monoclinic ZrO2 in P21/c, Mg_Zr–N_O center, charge +2, spin 1/2, on the O site with 3 Zr at a mean 2.09 Å, about C1 symmetry, nucleus: Zr with 7 O at 2.04 to 2.47 Å, 3.54 Å from the atom with the most spin
functional: PBEsol on HSE06 geometries
remark: the isotropic part lacks core polarization
axial ⁹¹Zr hyperfine coupling b (A∥ = a + 2b): -1.12 MHz